Computed values

With r²SCAN+rVV10, we obtain for a single Co adatom on Al(111) with Ti in a quarter of its top layer (remark: the adatom is metastable, as it's lower once it enters or rearranges the surface; functionals disagree on its spin; the added element's arrangement is assumed) a distance to the nearest Ti atom (at its lowest site) of 2.17 Å, a height above the clean surface's outermost atom (at its lowest site) of 1.44 Å and a magnitude of its Hirshfeld spin moment (at its lowest site) of 1.55 μB.